Q: What does r²SCAN give for Cs2WO4 (Pnma)?
A: The elastic constant C11 is 43.4 GPa, the elastic constant C12 is 12.8 GPa, the elastic constant C13 is 14.6 GPa, the elastic constant C22 is 29.2 GPa, the elastic constant C23 is 16.4 GPa and the elastic constant C33 is 35.0 GPa.